DFT results

Compound, Space group, Case, Method, Formation energy in the 0 charge state with the Fermi level at the valence band maximum [eV], Formation energy in the -1 charge state with the Fermi level at the valence band maximum [eV]
Ag2BeSnSe4, #121, "Li dopant on a Be site (Li_Be), in the growth regime where the defect forms most readily", r2SCAN+rVV10 with HSE06 band edges, 0.30, 0.43